Computed values

monoclinic MgGa2ZrN4 [#7] by DFT-r2SCAN => net spin moment 0.00 μB per atom
LaAlN2 [Pbca] by DFT-HSE06 => net spin moment 0.00 μB per atom